Li$_2$La$_4$AgAuO$_4$Se$_4$ (I$\bar{4}$2m); MACE-MPA-0 (machine-learned potential); bulk modulus: 69 GPa
Cd2Hg2ZnSe5 (I-4m2); PBEsol; bulk modulus: 54 GPa
Na$_5$AsO$_4$Te (P4/nmm); MACE-MPA-0+D3(BJ) (machine-learned potential); bulk modulus: 33 GPa
Fe2Al (P-3m1); MACE-MPA-0 (machine-learned potential); bulk modulus: 178 GPa
Y$_3$Pt$_2$AuZn$_3$ intermetallic (P$\bar{6}$2m); MACE-MPA-0 (machine-learned potential); bulk modulus: 87 GPa
RhAsP (P21); PBEsol; bulk modulus: 168 GPa
scandium molybdenum oxide ScMoO$_2$ (R$\bar{3}$m); PBEsol; bulk modulus: 195 GPa
Hg4AgPd4 (I4/mmm); MACE-MPA-0 (machine-learned potential); bulk modulus: 90 GPa
Ba$_8$S$_7$O (P$\bar{3}$m1); SevenNet-l3i5 (machine-learned potential); bulk modulus: 43 GPa
VRuGa (I4mm); PBEsol; bulk modulus: 214 GPa
LiCaGaF6 (P312); PET-MAD-S 1.6+D3(BJ) (machine-learned potential); bulk modulus: 73 GPa
IrPt2AgO6 (R3); r2SCAN; bulk modulus: 174 GPa
AlGa$_2$Si$_3$P$_3$ (Cm); PET-OMat-S (machine-learned potential); bulk modulus: 80 GPa
calcium magnesium molybdenum oxide Ca$_3$MgMo$_4$O$_{16}$ (C2); MACE-MPA-0 (machine-learned potential); bulk modulus: 88 GPa
RbKCdO2 (I4mm); SevenNet-l3i5 (machine-learned potential); bulk modulus: 24 GPa
AcFBrI (R3m); rVV10; bulk modulus: 28 GPa
SrTeO$_4$ (strontium tellurate) (C2/c); N12; bulk modulus: 70 GPa
cadmium tin selenide CdSn$_4$Se$_5$ (I4/mmm); PET-OMat-S (machine-learned potential); bulk modulus: 44 GPa
LaIrAl intermetallic (P$\bar{6}$2m); PBEsol; bulk modulus: 112 GPa
Sc$_6$Ir$_3$RhSn$_2$ intermetallic (I4mm); SevenNet-0 (machine-learned potential); bulk modulus: 115 GPa
Ba$_2$GaAsP (Pmmn); PBEsol; bulk modulus: 37 GPa
palladium copper arsenide Pd$_7$CuAs$_2$ (I4/mmm); PET-OMAD-S (machine-learned potential); bulk modulus: 164 GPa
CdHg2Se3 (Cc); MACE-MPA-0+D3(BJ) (machine-learned potential); bulk modulus: 43 GPa
HfSnS2 (R-3m); PET-MAD-S 1.6 (machine-learned potential); bulk modulus: 52 GPa